Calculated properties

formula & symmetry & system & theory & remark & surface energy σ [J m⁻²] \\
\hline
(110) ZnRhScMg surface & F-43m, no. 216 & 9.0 Å film & DFT-PBEsol & - & 1.27 \\
(11-20) ordered Zr0.5Ti0.5NiGe surface & R3m, no. 160 & 6.0 Å film & r2SCAN+rVV10 & - & 2.53 \\
(001) Pb2SrF6 surface & Immm, no. 71 & 6.2 Å film & DFT-PBEsol & - & 0.32 \\
YZrP2 & R-3m & (11-20) surface, 13.3 Å film & SOGGA & doubtful: it includes the strain energy of another functional's geometry & 1.72 \\
Pb2O3 & R-3 & (11-20) surface, 8.6 Å film & DFT-PBEsol & - & 0.63 \\
(100) Y2NBi surface & P4/nmm, no. 129 & 11.3 Å film & mBEEF & doubtful: it includes the strain energy of another functional's geometry & 1.03 \\
(001) Y2Se3 surface & Fddd, no. 70 & 6.0 Å film & DFT (LDA) & doubtful: it includes the strain energy of another functional's geometry & 0.66 \\
(110) GaCuGe surface & F-43m, no. 216 & 10.2 Å film & DFT-HSE06 & doubtful: it includes the strain energy of another functional's geometry & 0.79 \\
(010) HfSc5N6 surface & C2/m, no. 12 & 9.5 Å film & r2SCAN+SOC & doubtful: it includes the strain energy of another functional's geometry & 2.88 \\
(100) CuPd2Ca2 surface & Immm, no. 71 & 4.2 Å film & DFT-r2SCAN & - & 1.07 \\
(10-10) Pt5Co surface & P-62m, no. 189 & 4.1 Å film & DFT-PBEsol & - & 2.38 \\
(010) IrB surface & Pnma, no. 62 & 3.8 Å film & HSEsol & doubtful: it includes the strain energy of another functional's geometry & 2.66 \\